DFT results

At the DFT-r2SCAN level, LaBi7Ti6O24 (space group P1) shows an electron effective mass at 7° from the b axis of 0.87 m_0 and an effective mass of conduction electrons along a direction inclined 7° to the reciprocal lattice vector a* of 0.95 m_0. At the r2SCAN+rVV10 level, FeS6F2 (space group P-1) shows a spacing between the uppermost valence band and the next one of like spin of 0.30 eV. At the DFT-r2SCAN level, monoclinic Ba$_3$Cu$_4$As$_4$ (space group C2/m) shows an atomic volume of 24 Å³ per atom. At the r2SCAN+rVV10 shifted to the HSE06 gap level, monoclinic SrGa$_2$I$_4$ (space group C2/m) shows a refractive index at 589 nm nearly normal to the ab plane of 2.34, a real part of the refractive index for E ∥ b at 589 nm of 2.38 and a refractive index for 589 nm light polarised at an angle of 9° to the a-axis of 2.39.